r2SCAN+U run on Co₂MgSrF₈(011) in P2/m, #10, terminated by half a plane of MgF₂, with F beneath, from the bulk band edges finished: conduction band minimum below the vacuum level = 2.77 eV